HfZrSn in P31m, no. 157 by hybrid DFT (HSE06) => DOS within ~0.4 eV of E_F 0.422 states/eV per atom
SrLaAgIn (110) surface in F-43m, no. 216, 8.2 Å thin film by DFT (r2SCAN) (remark: doubtful) => DOS within ~0.2 eV of E_F 0.784 states/eV per atom
SrBe2PAs (100) surface in I4mm, no. 107, 3.7 Å thin film by HSE03 (remark: doubtful: the cells may differ in a second way, such as a distortion that only some of them made, so their differences needn't come from the stated change) => calculated min. direct gap 1.906 eV
eta-Ti3N2 (11-20) surface, 6.0 Å thin film by hybrid DFT (HSE06) => vacuum work function 2.99 eV
AgAuSnS2Te in Cc, no. 9 by PET-OMAD-S+D3(BJ) (machine-learned potential) => E_f -0.13 eV/atom
PdTe5 in P2/m, no. 10 by DFT (r2SCAN) => lattice parameter along the a axis 5.202 Å, unit-cell parameter b 4.153 Å, cell length c 8.227 Å
BaSrMgIn (110) surface in F-43m, no. 216, 5.8 Å thin film by DFT-PBEsol => vacuum work function 2.61 eV
Sc3IrO6 in R-3, no. 148 by hybrid DFT (HSE06) => calculated max. energy gap near E_F 3.870 eV, calculated electronic gap between occupied and empty levels 3.870 eV
HCoO2 in R-3m by B1WC => calculated max. energy gap near E_F 3.235 eV, calculated electronic gap between occupied and empty levels 3.235 eV
Mn3Ge in Pm-3m, no. 221 by DFT-PBEsol => E_f -0.07 eV/atom
CePtBi in F-43m, no. 216 by DFT (r2SCAN) => E_f -1.11 eV/atom
Y4P3Se in I4/mmm, no. 139 by r2SCAN+SOC => DOS within ~0.4 eV of E_F 0.220 states/eV per atom
Ca2Pt4CuGe3 in P-4m2, neutral Ca vacancy, 30-atom cell, from the pure elements by MACE-MPA-0 (machine-learned potential) => ΔE_f 3.19 eV
ordered CdS0.5Se0.5 in I-42d, no. 122 by MS-B86bl => calculated band gap E_g 1.14 eV
Fr3YLu2S6 in C2/m by DFT-PBEsol => total (electronic + ionic) dielectric constant 13.7
Sc6P2As3Sb in P-1, no. 2, arsenic-site tellurium (site 1 of 2), 1 of 9 replaced by hybrid DFT (HSE06) => DOS within ~0.4 eV of E_F 0.115 states/eV per atom